- Sn in place of one Si atom 0.7 Å below the Si/Ti-terminated TiSi(210) surface, axes b < c < a: rev-vdW-DF2 Δz of Sn from the topmost clean-surface atoms (positive outward) -0.03 Å, off-center displacement of Sn 0.65 Å, shortest d(Sn–Si) 2.53 Å, shortest d(Sn–Ti) 2.62 Å, partial charge on Sn from Bader analysis -0.70 e, max. host atom displacement 0.17 Å